Computed values

1. Si2 W1 [No. 139], vacancy-mediated Bi diffusion, substitutional on the Si site, paired with V_Si: r2SCAN meta-GGA (remark: not checked against measurements; may not be converged with the cell's size) E_b(solute–vacancy), with E_b > 0 for attraction 1.35 eV
2. Ru1 Si1 [No. 221], vacancy-mediated Fe diffusion, substitutional on the Ru site, paired with V_Ru: PBEsol on r²SCAN geometries (remark: not checked against measurements) E_b(solute–vacancy), with E_b > 0 for attraction 0.13 eV
3. C1 Ta1 [No. 225], vacancy-mediated Os diffusion, substitutional on the Ta site, paired with V_Ta: PBEsol on r²SCAN geometries (remark: not checked against measurements) E_b(solute–vacancy), with E_b > 0 for attraction 0.29 eV
4. N1 Ta2 [No. 162], vacancy-mediated Hf diffusion, substitutional on the Ta site, paired with V_Ta: PBEsol on r²SCAN geometries (remark: not checked against measurements) E_b(solute–vacancy), with E_b > 0 for attraction 0.03 eV
5. N1 V2 [No. 162], vacancy-mediated Cr diffusion, on the V sublattice, in a pair with one V vacancy: RPBE on r²SCAN geometries (remark: not checked against measurements) E_b(solute–vacancy), with E_b > 0 for attraction 0.14 eV
6. Al1 Rh1 [No. 221], vacancy-mediated Ir diffusion, starting from Ir_Al + V_Al, lowest-energy pair with Ir moved to the Rh site: PBEsol on r²SCAN geometries (remark: not checked against measurements; the host rearranges differently round the pair and the lone vacancy) E_b(solute–vacancy), with E_b > 0 for attraction 0.25 eV
7. C1 Zr1 [No. 225], vacancy-mediated Pd diffusion, substitutional on the C site, paired with V_C: optB86b-vdW on r²SCAN geometries (remark: not checked against measurements) E_b(solute–vacancy), with E_b > 0 for attraction 0.17 eV
8. N3 Nb4 [No. 139], vacancy-mediated Mg diffusion, substitutional on the Nb site, paired with V_Nb: r2SCAN meta-GGA (remark: not checked against measurements) E_b(solute–vacancy), with E_b > 0 for attraction 0.14 eV